Computed values

PBEsol+DMFT predicts that MgV2B6 [P6/mmm] has a largest lasting moment of a d shell in the paramagnet of 0.103 μB, a largest instantaneous moment of a d shell of 1.787 μB and a mass enhancement of the quasiparticles of 1.203.
PBEsol+DMFT predicts that Ta5Fe4Cu [P4/mmm] (on the lattice of Hf5Fe4Cu) has a largest lasting moment of a d shell in the paramagnet of 0.981 μB, a largest instantaneous moment of a d shell of 1.919 μB and a mass enhancement of the quasiparticles of 2.383.
PBEsol+DMFT gives ferric selenide (Fe₂Se₃) [R3̄, No. 148] a largest lasting moment of a d shell in the paramagnet of 1.023 μB, a largest instantaneous moment of a d shell of 1.915 μB and a mass enhancement of the quasiparticles of 1.970.
PBEsol+DMFT predicts that CuNiLaNaAs₂ [P6̄m2, No. 187] has a largest lasting moment of a d shell in the paramagnet of 0.123 μB, a largest instantaneous moment of a d shell of 0.997 μB and a mass enhancement of the quasiparticles of 1.298.
PBEsol+DMFT predicts that MnAl [P4/mmm] (-0.75% uniaxial strain along [001]) has a largest lasting moment of a d shell in the paramagnet of 2.243 μB and a largest instantaneous moment of a d shell of 2.748 μB.
PBEsol+DMFT predicts that AlCoPtMn [F4̄3m, No. 216] has a largest lasting moment of a d shell in the paramagnet of 3.686 μB and a largest instantaneous moment of a d shell of 3.820 μB.
PBEsol+DMFT predicts that Ni₄ZrHf [P3̄m1, No. 164] has a largest lasting moment of a d shell in the paramagnet of 0.069 μB, a largest instantaneous moment of a d shell of 1.049 μB and a mass enhancement of the quasiparticles of 1.235.
PBEsol+DMFT gives NiPd₃Mn₂ [C2/m, No. 12] (-2.4% uniaxial strain along [010]) a largest lasting moment of a d shell in the paramagnet of 3.991 μB and a largest instantaneous moment of a d shell of 4.076 μB.
PBEsol+DMFT gives NiBa₃O₄ [R3̄c, No. 167] (-1% uniaxial strain along [0001]) a largest lasting moment of a d shell in the paramagnet of 1.883 μB and a largest instantaneous moment of a d shell of 1.926 μB.
PBEsol+DMFT predicts that Ga₂Ti₆Se [Fm3̄m, No. 225] has a largest lasting moment of a d shell in the paramagnet of 0.102 μB and a largest instantaneous moment of a d shell of 1.658 μB.
PBEsol+DMFT predicts that Ta₂NiSe₆ [C2/m, No. 12] has a largest lasting moment of a d shell in the paramagnet of 0.000 μB, a largest instantaneous moment of a d shell of 0.983 μB and a mass enhancement of the quasiparticles of 1.030.
PBEsol+DMFT gives Co₆TaHf₂Sc₃ [Cmmm, No. 65] a largest lasting moment of a d shell in the paramagnet of 0.439 μB, a largest instantaneous moment of a d shell of 1.482 μB and a mass enhancement of the quasiparticles of 1.676.